Computed values

With r2SCAN, we obtain for LiNpNSe in R-3m, rhombohedral a net magnetic moment μ of 0.00 μB/atom. Calculations on CrMn2As4 in C2/m, monoclinic with r2SCAN yield a net magnetic moment μ of 1.21 μB/atom. With r2SCAN, we obtain for EuMoON2 in P1, triclinic a net magnetic moment μ of 1.35 μB/atom. Calculations on Fe3S8 in R-3, rhombohedral with r2SCAN yield a net magnetic moment μ of 0.18 μB/atom. With r2SCAN, we obtain for CuMn5Se8 in F-43m, cubic a net magnetic moment μ of 1.43 μB/atom. With r2SCAN, we obtain for AgPdO3 in Cmmm, orthorhombic a net magnetic moment μ of 0.06 μB/atom. With r2SCAN, we obtain for CsLiOs2O8 in C2/m, monoclinic a net magnetic moment μ of 0.00 μB/atom. Calculations on Sc2Co3Ga5 in Ibam, orthorhombic with r2SCAN yield a net magnetic moment μ of 0.00 μB/atom. Calculations on V3WIr4 in Cmmm, orthorhombic with r2SCAN yield a net magnetic moment μ of 0.09 μB/atom. With r2SCAN+rVV10, we obtain for CePuH2Br4 in P-6m2 a net magnetic moment μ of 0.75 μB/atom. With r2SCAN, we obtain for MgZrCo4 in F-43m a net magnetic moment μ of 0.88 μB/atom. With r2SCAN+U+rVV10, we obtain for FeUCl6 in C2/m, monoclinic a net magnetic moment μ of 0.25 μB/atom. With r2SCAN, we obtain for Fe2Pd9Ag in P4/mmm, tetragonal a net magnetic moment μ of 0.80 μB/atom. With r2SCAN+rVV10, we obtain for Cs3YbBr6 in P42/m a net magnetic moment μ of 0.00 μB/atom. With r2SCAN, we obtain for Mg2WCo5B2 in P4/mbm, tetragonal a net magnetic moment μ of 0.00 μB/atom. With r2SCAN, we obtain for Ni14CuGa in Amm2, orthorhombic a net magnetic moment μ of 0.56 μB/atom. Calculations on Sc2CrAl3 in R-3m with r2SCAN yield a net magnetic moment μ of 0.00 μB/atom. Calculations on Mn3FeCo4 in P4/mmm with r2SCAN yield a net magnetic moment μ of 2.14 μB/atom. With r2SCAN+U, we obtain for KZnMoF6 in Imma a net magnetic moment μ of 0.00 μB/atom. With r2SCAN, we obtain for Ti5Ge2Si2 in Cmce, orthorhombic a net magnetic moment μ of 0.10 μB/atom. Calculations on BaCuCrSe3 in Cmcm, orthorhombic with r2SCAN yield a net magnetic moment μ of 0.50 μB/atom. Calculations on Ba2Sr7 in P-31m, trigonal with r2SCAN yield a net magnetic moment μ of 0.00 μB/atom. Calculations on Hg2NbCl5 in I4mm with r2SCAN+rVV10 yield a net magnetic moment μ of 0.00 μB/atom. Experimentally, PdF3 (phase not stated) has a saturation moment per atom of 0.225 μB (4.2 K). With r2SCAN, we obtain for PdF3 in P321, trigonal a net magnetic moment μ of 0.08 μB/atom. With r2SCAN, we obtain for alpha-EuB3O6 a net magnetic moment μ of 0.60 μB/atom. With r2SCAN, we obtain for MgMnB14 in Imma, orthorhombic a net magnetic moment μ of 0.00 μB/atom. Calculations on Sr2GaAsN in P21/m, monoclinic with r2SCAN yield a net magnetic moment μ of 0.08 μB/atom. Calculations on Cs2ZnMnF6 in Fm-3m, cubic with r2SCAN+U yield a net magnetic moment μ of 0.00 μB/atom. With r2SCAN, we obtain for Ra2AlAmO5 in P21, monoclinic a net magnetic moment μ of 0.67 μB/atom. With r2SCAN+rVV10, we obtain for GdRhI in P-3m1 a net magnetic moment μ of 0.00 μB/atom. With r2SCAN, we obtain for PbCu(CO3)2 in P-1 a net magnetic moment μ of 0.00 μB/atom. Calculations on Rb3Ca2NpS6 in C2/m, monoclinic with r2SCAN+rVV10 yield a net magnetic moment μ of 0.17 μB/atom.